Simulation summary

L10 AuCu, 1.5 GPa | DFT (PBE) | bulk resistivity × MFP, c direction: 9.074 10⁻¹⁶ Ω m²
AlB2-type TiB2 in P6/mmm, hexagonal | DFT (PBEsol) | bulk resistivity × MFP, c direction: 27.72 10⁻¹⁶ Ω m²